Calculated properties

Crystal & System & Theory & Remark & Basal-plane static dielectric constant at fixed strain & ε$_{33}$^S (static) \\
\hline
AlN (wurtzite), O content 6.25% of anion sites, compensating cation vacancies 2.08% of cation sites & (0001) thin film biaxially strained by -3%, Al$_{47}$N$_{45}$O$_{3}$ simulation cell & LDA & not checked against measurements & 7.52 & 8.97 \\
wurtzite ZnO doped with 25% Be on the cation sites & (0001) film, equibiaxial strain +3%, one SQS realization, cell contents Zn$_{36}$Be$_{12}$O$_{48}$ & GGA-PBEsol & not checked against measurements & 10.44 & 11.06 \\
Mg and Si co-doped wurtzite AlN (16.7% and 16.7% of cation sites, respectively) & zero pressure, one Al$_{32}$Mg$_{8}$Si$_{8}$N$_{48}$ SQS & r²SCAN & - & 8.11 & 9.41 \\
wurtzite AlN with Lu on 8.33% of the cation sites & stress-free, one quasi-random Al44Lu4N48 cell & GGA-PBEsol & - & 8.70 & 10.60 \\
w-ZnO with 8.33% La and 4.17% compensating vacancies on the cation sublattice & zero pressure, one Zn$_{42}$La$_{4}$O$_{48}$ SQS & r2SCAN+rVV10 & not checked against measurements & 12.47 & 11.01 \\
wurtzite ZnO doped with 50% Mg on the cation sites & (0001) film, equibiaxial strain -1%, one SQS realization, cell contents Zn$_{24}$Mg$_{24}$O$_{48}$ & LDA & not checked against measurements & 6.84 & 7.69 \\
wurtzite ZnO doped with 25% Cd on the cation sites & (0001) film, equibiaxial strain -2%, one SQS realization, cell contents Zn$_{36}$Cd$_{12}$O$_{48}$ & LDA & not checked against measurements; the gap is narrow, which makes responses unsure & 11.25 & 11.53 \\
wurtzite ZnO doped with 16.7% Cd on the cation sites & zero pressure, one Zn$_{40}$Cd$_{8}$O$_{48}$ SQS & r2SCAN+rVV10 & not checked against measurements & 9.35 & 10.21 \\
wurtzite Al$_{0.75}$Sc$_{0.25}$N doped with 16.7% Y on the cation sites & (0001) film, equibiaxial strain +2%, one SQS realization, cell contents Al$_{28}$Sc$_{12}$Y$_{8}$N$_{48}$ & r²SCAN & not checked against measurements & 10.74 & 16.00 \\
wurtzite GaN with Mg on 8.33% of the cation sites and Ti on 8.33% of the cation sites & (0001) film at 0% biaxial strain, one quasi-random Ga40Mg4Ti4N48 cell & LDA & not checked against measurements & 10.49 & 12.24 \\
wurtzite Al$_{0.67}$Sc$_{0.33}$N doped with 8.33% La on the cation sites & (0001) film, equibiaxial strain +1%, one SQS realization, cell contents Al$_{28}$Sc$_{16}$La$_{4}$N$_{48}$ & r²SCAN & not checked against measurements & 11.40 & 15.75 \\
Zn and Zr co-doped wurtzite AlN (16.7% and 16.7% of cation sites, respectively) & (0001) film, equibiaxial strain +1%, one SQS realization, cell contents Al$_{32}$Zn$_{8}$Zr$_{8}$N$_{48}$ & GGA-PBEsol & not checked against measurements & 10.83 & 15.58 \\
wurtzite-structure GaN & (0001) film, ε$_{xx}$ = ε$_{yy}$ = -3% & LDA & not checked against measurements & 9.02 & 10.33 \\
wurtzite AlN doped with 33.3% La on the cation sites & (0001) film, equibiaxial strain -1%, one SQS realization, cell contents Al$_{32}$La$_{16}$N$_{48}$ & GGA-PBEsol & not checked against measurements & 16.82 & 18.52 \\
wurtzite Al$_{0.83}$Sc$_{0.17}$N doped with 8.33% In on the cation sites & zero pressure, one Al$_{36}$Sc$_{8}$In$_{4}$N$_{48}$ SQS & GGA-PBEsol & - & 9.48 & 11.86 \\
Ca and Ti co-doped wurtzite AlN (16.7% and 16.7% of cation sites, respectively) & (0001) film, equibiaxial strain +2%, one SQS realization, cell contents Al$_{32}$Ca$_{8}$Ti$_{8}$N$_{48}$ & GGA-PBEsol & not checked against measurements & 11.25 & 14.12 \\
wurtzite-structure AlN alloyed with In at 16.7% cation-site occupancy, In atoms filling entire columns along c & fully relaxed Al$_{40}$In$_{8}$N$_{48}$ supercell & HSE & - & 8.31 & 9.78 \\
wurtzite AlN doped with 50% Er on the cation sites & zero pressure, one Al$_{24}$Er$_{24}$N$_{48}$ SQS & r2SCAN+rVV10 & - & 10.65 & 14.88 \\
Zn and Ta co-doped wurtzite AlN (33.3% and 16.7% of cation sites, respectively) & zero pressure, one Al$_{24}$Zn$_{16}$Ta$_{8}$N$_{48}$ SQS & r²SCAN & functionals disagree widely & 10.36 & 14.95 \\
Ca and Si co-doped wurtzite AlN (16.7% and 16.7% of cation sites, respectively) & (0001) film, equibiaxial strain -3%, one SQS realization, cell contents Al$_{32}$Ca$_{8}$Si$_{8}$N$_{48}$ & r²SCAN & not checked against measurements & 8.65 & 11.64 \\
wurtzite AlN with Sc on 50% of the cation sites, with the dopants confined to every second basal plane & stress-free, Al24Sc24N48 cell & r²SCAN & - & 10.60 & 12.14 \\
Ca and Ti co-doped wurtzite GaN (4.17% and 4.17% of cation sites, respectively) & zero pressure, one Ga$_{44}$Ca$_{2}$Ti$_{2}$N$_{48}$ SQS & LDA & not checked against measurements & 10.27 & 11.48 \\
Zn and Si co-doped wurtzite AlN (8.33% and 8.33% of cation sites, respectively) & (0001) film, equibiaxial strain -3%, one SQS realization, cell contents Al$_{40}$Zn$_{4}$Si$_{4}$N$_{48}$ & GGA-PBEsol & not checked against measurements & 8.24 & 9.67 \\
wurtzite AlN doped with 4.17% Y on the cation sites & zero pressure, one Al$_{46}$Y$_{2}$N$_{48}$ SQS & LDA & - & 8.43 & 10.04 \\
w-Zn$_{0.67}$Mg$_{0.33}$O with 4.17% Al and 2.08% compensating vacancies on the cation sublattice & zero pressure, one Zn$_{29}$Mg$_{16}$Al$_{2}$O$_{48}$ SQS & GGA-PBEsol & not checked against measurements & 7.92 & 9.20 \\
wurtzite ZnO doped with 66.7% Mg on the cation sites & (0001) film, equibiaxial strain 0%, one SQS realization, cell contents Mg$_{32}$Zn$_{16}$O$_{48}$ & LDA & not checked against measurements & 6.37 & 7.56 \\
wurtzite Al0.83Sc0.17N with In on 12.5% of the cation sites & stress-free, one quasi-random Al34Sc8In6N48 cell & HSE & - & 8.91 & 11.08 \\
Mg and Ge co-doped wurtzite GaN (12.5% and 12.5% of cation sites, respectively) & zero pressure, one Ga$_{36}$Mg$_{6}$Ge$_{6}$N$_{48}$ SQS & r2SCAN+rVV10 & not checked against measurements & 9.66 & 10.66 \\
wurtzite Al0.75Sc0.25N with As on 4.17% of the anion sites & stress-free, one quasi-random Al36Sc12N46As2 cell & r2SCAN+rVV10 & - & 9.76 & 12.64 \\
wurtzite GaN doped with 8.33% Nd on the cation sites & zero pressure, one Ga$_{44}$Nd$_{4}$N$_{48}$ SQS & LDA & not checked against measurements & 10.76 & 12.13 \\
Sr and Zr co-doped wurtzite GaN (12.5% and 12.5% of cation sites, respectively) & zero pressure, one Ga$_{36}$Sr$_{6}$Zr$_{6}$N$_{48}$ SQS & r²SCAN & not checked against measurements & 11.99 & 13.61 \\
wurtzite AlN doped with 27.1% Sc on the cation sites & zero pressure, one Al$_{35}$Sc$_{13}$N$_{48}$ SQS & LDA & - & 9.49 & 12.69 \\